Simulation summary

The point defect O_As in cubic AlAs (defect charge -1, O relaxes away from the ideal site) was studied in hybrid DFT (HSE06), where its minimum principal value of the onsite force-constant tensor Φii of the oxygen atom equals 4.4 eV/Å², its O self-force constant in the principal direction of intermediate stiffness equals 8.7 eV/Å² and its on-site IFC of O (stiffest axis) equals 17.2 eV/Å².